[r²SCAN+rVV10] In2SrSe4 (Cccm, no. 66): square root of the a-axis mean-square displacement of Sr at 298 K = 0.140 angstrom, root mean square displacement (RMSD) of Sr along the crystallographic b axis at 298 K = 0.121 angstrom, 298 K rms displacement ⟨u_c²⟩^(1/2) of strontium atoms = 0.112 angstrom, square root of the a-axis mean-square displacement of In at 298 K = 0.092 angstrom, root mean square displacement (RMSD) of In along the crystallographic b axis at 298 K = 0.130 angstrom, 298 K rms displacement ⟨u_c²⟩^(1/2) of indium atoms = 0.130 angstrom